Calculated properties

| Crystal | Symmetry | Case | Functional | Remark | Result |
|---|---|---|---|---|---|
| barium tungstate (BaWO$_{4}$) | Cmcm, #63 | negative charge carriers (e⁻) | r²SCAN+SOC | - | Seebeck coefficient at 600 K and a carrier concentration of 1e+18 cm⁻³ -587 μV K⁻¹; Seebeck coefficient at 600 K and a carrier concentration of 1e+19 cm⁻³ -392 μV K⁻¹; Seebeck coefficient at 600 K and a carrier concentration of 1e+20 cm⁻³ -216 μV K⁻¹; Seebeck coefficient at 600 K and a carrier concentration of 1e+21 cm⁻³ -110 μV K⁻¹ |
| barium hexafluorogermanate (BaGeF$_{6}$) | R-3m, #166 | - | r2SCAN meta-GGA | - | orientationally averaged clamped-ion permittivity 2.25 |
| PtP$_{2}$S$_{6}$ | R3, #146 | at 600 K | r²SCAN+rVV10 | - | lattice component of thermal conductivity (κ$_{l}$) 5.1 W/(m K); κ$_{L}$ (isotopically pure) 5.1 W/(m K); lattice thermal conductivity at a grain size of 100 nm 3.1 W/(m K); phonon thermal diffusivity D$_{ph}$ 2.7 mm²/s; C$_{V}$ 1.91 MJ/(m³ K); heat-capacity-weighted anharmonic linewidth-to-frequency ratio in percent 1.7 |
| gadolinium tungstate (Gd$_{2}$W$_{3}$O$_{12}$) | C2/c, #15 | - | r2SCAN meta-GGA | - | Gd-projected ⟨ω$_{ph}$⟩ 131 cm^-1; W-projected ⟨ω$_{ph}$⟩ 196 cm^-1; O-projected ⟨ω$_{ph}$⟩ 465 cm^-1 |
| AlRhF$_{6}$ | R-3, #148 | - | r2SCAN meta-GGA | - | F$_{vib}$(50 K) 67 meV atom⁻¹; F$_{vib}$(100 K) 66 meV atom⁻¹; F$_{vib}$(200 K) 58 meV atom⁻¹; F$_{vib}$(298 K) 43 meV atom⁻¹; F$_{vib}$(600 K) -39 meV atom⁻¹; F$_{vib}$(1000 K) -203 meV atom⁻¹ |
| La$_{4}$Ge$_{3}$ | I-43d, #220 | - | r2SCAN meta-GGA | may be too low, without LO-TO splitting | highest lattice vibrational frequency 174 cm^-1 |
| AgBi$_{5}$Se$_{8}$ | F-43m, #216 | - | r²SCAN and r²SCAN+rVV10 | - | ε(0) 24.8 |
| Al2GeO4(OH)2 | C2/c | - | r2SCAN meta-GGA | - | shortest O–H bond length 0.96 Å; shortest Ge–O bond length 1.76 Å; shortest Al–O bond length 1.85 Å |